DFT results

Formula & Space group & System & Theory & Remark & Result & measured \\
\hline
V2S3Se & - & sheet, +1% biaxial strain in its plane & r²SCAN+rVV10 & - & net magnetization 0.33 μB per atom & - \\
O$_{8}$PbSn$_{7}$ & Cm, no. 8 & - & HSE06@PBE & - & calculated smallest valence-to-conduction band gap at the same k-point 2.077 eV & - \\
BiSbSTe2 & R3m & +2% biaxial strain in the (0001) plane, other dimensions held & LDA & - & energy relative to the unstrained structure 8.933 meV per atom; mean in-plane normal stress in the tension-positive convention 2.367 GPa & - \\
PbZn3Se2Te2 & Pm & - & PBEsol & - & harmonic average of the effective mass of holes over crystal directions 0.476 m_e & - \\
BFeNi & Fmmm, no. 69 & -3% equibiaxial strain in (010) & LDA & - & net magnetization 0.64 μB per atom & - \\
In$_{3}$Li$_{5}$O$_{4}$ & C2/m, no. 12 & - & MACE-MPA-0 (machine-learned potential) & doubtful: it relaxed to a cell whose proportions differ from the given one's by over 8% & average volume per atom 13.5 Å³ per atom & - \\
Ge$_{2}$HfNbSi$_{2}$ & C2, no. 5 & uniaxial strain ∥ [010]: -0.5% & PET-OMat-S (machine-learned potential) & - & energy relative to the unstrained structure 0.256 meV per atom; uniaxial stress (+ tensile, − compressive) -1.014 GPa & - \\
LaYAl2O6 & P4/mmm & - & LAK & doubtful & harmonic average of the effective mass of holes over crystal directions 0.882 m_e & - \\
HfO$_{6}$Sr$_{2}$Zr & P4/mcc, no. 124 & - & MACE-MPA-0+D3(BJ) (machine-learned potential) & - & average volume per atom 13.9 Å³ per atom & - \\
NiO & - & two-dimensional crystal, biaxially strained in plane by -1% & rigid-ion Morse (force field) & - & energy relative to the unstrained structure 4.480 meV per atom; mean in-plane stress (σ$_{xx}$ + σ$_{yy}$)/2 (negative in compression) -1.843 N/m & - \\
MoP$_{3}$TaW & Amm2, no. 38 & - & r2SCAN & - & DOS within ~0.2 eV of E$_{F}$ 0.419 states/eV per atom & - \\
Hf$_{3}$NbS$_{8}$ & P2/m, no. 10 & - & r²SCAN+D3(BJ) & - & DOS within ~0.4 eV of E$_{F}$ 0.235 states/eV per atom & - \\
TiSi3O8 & R3m & - & MACE-MPA-0 (machine-learned potential) & - & average volume per atom 19.0 Å³ per atom & - \\
SiW & Cmmm, no. 65 & - & PBEsol & - & formation enthalpy 0.12 eV atom⁻¹ & - \\
In3PAs2 & C222 & - & LDA & - & average volume per atom 26.9 Å³ per atom & - \\
Ga$_{4}$SSe$_{2}$Te & R3m, no. 160 & - & LDA & without LO-TO splitting & ω$_{max}$(Γ) 322 cm^-1 & - \\
CdIn$_{4}$O$_{8}$Zn & F$\bar{4}$3m, no. 216 & - & MACE-MPA-0 (machine-learned potential) & - & lowest Γ-point phonon frequency excluding acoustic modes (imaginary reported as negative) 76.34 cm^-1 & - \\
B$_{4}$MnNb & Pmmm, no. 47 & uniaxial strain ∥ [010]: -3% & MACE-MPA-0 (machine-learned potential) & - & energy relative to the unstrained structure 5.886 meV per atom; uniaxial stress (+ tensile, − compressive) -7.222 GPa & - \\
cubic perovskite KO$_{3}$Ta & - & under uniaxial strain of +3% in the [110] direction, other dimensions fixed & GW (G₀W₀@PBE) & - & calculated bandgap 3.23 eV & unstrained KO3Ta (perovskite, Pm-3m): band gap 3.5 eV \\
nevskite (BiSe) & - & -1.5% equibiaxial strain in (0001) & GFN1-xTB (tight binding) & - & energy relative to the unstrained structure 2.777 meV per atom; mean in-plane normal stress in the tension-positive convention -1.101 GPa & - \\
GeMo2SnTe6 & R3 & -1.5% biaxial strain in the (0001) plane & rev-vdW-DF2 & - & ε$_{⊥}$ (normal to the (0001) plane) 2.423 % & - \\
O$_{4}$TiZr & I$\bar{4}$m2, no. 119 & -1% equibiaxial strain in (001) & LDA & doubtful & lowest Γ-point phonon frequency excluding acoustic modes (imaginary reported as negative) 33.60 cm^-1 & - \\
TiSiGe & C2/m & +1.2% biaxial strain in the (001) plane & PET-OMat-S (machine-learned potential) & - & energy relative to the unstrained structure 2.406 meV per atom; mean in-plane normal stress in the tension-positive convention 2.037 GPa & - \\
InSe & - & two-dimensional crystal, biaxially strained in plane by +2% & PBEsol+D3(BJ) & without LO-TO splitting & ω$_{max}$(Γ) 227 cm^-1 & - \\